DFT results

When a P dopant on an O site (site 2 of 2) in Y3ScO6 in R-3, No. 148 (1 in 24) is calculated with PBEsol, the net spin magnetic moment per cell is 1 μB and the largest on-site spin moment is 0.476 μB.

We ran HISS on a (11-20)-oriented surface of ordered Ga0.6Al0.4P0.8Sb0.2 in R3m, No. 160 (3.9 Å film) and found that its VBM depth below vacuum is 6.25 eV.